DFT results

At the r²SCAN+rVV10 level, Ni3CoSe2S2 (No. 35) (1/1 SL) shows a net magnetic moment of 0.18 μB/atom.